{"formula": "SiC", "sg": "P63mc", "case": "interstitial Ni at the Si core of the basal 30° Shockley partial, 4H polytype, Burgers vector 1/3⟨1-100⟩, line along ⟨11-20⟩, glide plane (0001), core structure: glide set, with its core atoms paired along the line, one defect per 12.3 Å of line", "xc": "r2SCAN", "shortest interatomic distance from Ni in the bulk crystal (charge state 0) [Å]": 1.98, "Löwdin partial charge of Ni in the bulk for the 0 charge state [e]": 0.68, "relaxation volume in the bulk, charge state 0 [Å^3]": 8.6}